First-principles data

Cs$_{3}$RbAuBr$_{3}$ in Amm2 by BEEF-vdW → hole mass (harmonic mean over directions) 3.838 m_e, energy of mixing from Cs4AuBr3 and Rb4AuBr3 in the Cmmm structure 3.165 meV/atom
Sr$_{2}$MgSe$_{3}$ in Immm by WC → hole mass (harmonic mean over directions) 0.397 m_e, median energy of the optical transitions 5.380 eV
Li$_{2}$AlO$_{2}$F in P-3m1 by r2SCAN (remark: doubtful) → hole mass (harmonic mean over directions) 1.186 m_e
Rb2Ca2PAs in P4mm by PBEsol → hole mass (harmonic mean over directions) 1.034 m_e, shear modulus (Hill average) 11.99 GPa, Young's modulus (Hill average) 30.80 GPa, elastic constant C11 49.55 GPa, elastic constant C12 5.34 GPa
Mg$_{2}$AlNbO$_{6}$ in I4/m by HSE06 (remark: doubtful) → hole mass (harmonic mean over directions) 0.970 m_e
SnTi$_{2}$S$_{6}$ in C2/m by LDA (remark: doubtful: the gap is so narrow that the bands may be inverted) → hole mass (harmonic mean over directions) 0.444 m_e
Al$_{3}$In$_{2}$P$_{4}$Sb in P1 by rev-vdW-DF2 → hole mass (harmonic mean over directions) 0.247 m_e
BiNbO$_{4}$ in I4$_{1}$/a by r2SCAN → hole mass (harmonic mean over directions) 1.263 m_e
Be$_{3}$Cd$_{2}$STe$_{4}$ in Cm by PBEsol+D3(BJ) → hole mass (harmonic mean over directions) 0.367 m_e
Sc2CF2 in P-3m1 by HSE06 (remark: doubtful) → hole mass (harmonic mean over directions) 1.029 m_e
SrCuAgSiSSe3 in P1 by M11-L → hole mass (harmonic mean over directions) 0.753 m_e
InGaAlN3 in Cm by r2SCAN (remark: doubtful) → hole mass (harmonic mean over directions) 0.464 m_e
Ba2MgP2 in Cmc21 by r2SCAN+D4 → hole mass (harmonic mean over directions) 0.568 m_e
CsMgAs in P4/nmm by r2SCAN (remark: doubtful) → hole mass (harmonic mean over directions) 0.748 m_e
Ba$_{3}$Be$_{3}$AsP$_{2}$H$_{3}$ in R3 by r2SCAN → hole mass (harmonic mean over directions) 1.584 m_e, highest zone-centre vibration of the computed cell 1522 cm⁻¹, energy of mixing from BaBePH and BaBeAsH in the P3m1 structure 0.001 meV/atom
MgPb$_{3}$O$_{4}$ in P-43m by GAM → hole mass (harmonic mean over directions) 1.112 m_e
K3Ta2BiO9 in P-3m1 by PBEsol (remark: doubtful) → hole mass (harmonic mean over directions) 1.388 m_e
CaAlPO in P6$_{3}$mc by PBEsol → hole mass (harmonic mean over directions) 0.408 m_e, shear modulus (Hill average) 47.32 GPa, Young's modulus (Hill average) 118.8 GPa, elastic constant C11 154.8 GPa, elastic constant C12 53.32 GPa
Ag$_{2}$NaInI$_{4}$ in P2/m by MVS (remark: doubtful) → hole mass (harmonic mean over directions) 0.484 m_e
Na2HgSiSeTe3 in Cm by r2SCAN (remark: doubtful) → hole mass (harmonic mean over directions) 0.741 m_e
Zn$_{3}$Sn$_{2}$SiP$_{6}$ in C2 by r2SCAN → hole mass (harmonic mean over directions) 0.235 m_e
NaIrS$_{2}$ in R-3m by r2SCAN+D3(BJ)-ATM → hole mass (harmonic mean over directions) 0.928 m_e
K2MgZnAs2 in P-4m2 by r2SCAN (remark: doubtful) → hole mass (harmonic mean over directions) 0.532 m_e
CsNaHgO2 in I4mm by AM05 → hole mass (harmonic mean over directions) 1.357 m_e
MgAlSiN$_{3}$ in P2$_{1}$ by PBEsol → hole mass (harmonic mean over directions) 1.404 m_e, shear modulus (Hill average) 109.1 GPa, Young's modulus (Hill average) 273.7 GPa, Poisson's ratio (Hill average) 0.254, longitudinal speed of sound in a polycrystal 10.22 km/s
Sc$_{3}$Tl$_{2}$InSe$_{6}$ in C2/m by MS0 → hole mass (harmonic mean over directions) 0.235 m_e
Ca$_{2}$Zn$_{3}$STe$_{4}$ in R3m by r2SCAN → hole mass (harmonic mean over directions) 0.388 m_e
Sr$_{4}$GeSeI$_{2}$ in P2/m by r2SCAN (remark: doubtful) → hole mass (harmonic mean over directions) 0.432 m_e
Ba$_{2}$SrTi$_{3}$O$_{9}$ in P3m1 by r2SCAN (remark: doubtful) → hole mass (harmonic mean over directions) 1.176 m_e
CsMgZnBO$_{3}$Br$_{2}$ in R3 by r2SCAN (remark: doubtful) → hole mass (harmonic mean over directions) 2.446 m_e
Ag$_{2}$AuTeSe$_{3}$Br in Cm by r2SCAN (remark: doubtful) → hole mass (harmonic mean over directions) 0.879 m_e
RbKAuSb in P21/m by PBEsol (remark: doubtful) → hole mass (harmonic mean over directions) 1.535 m_e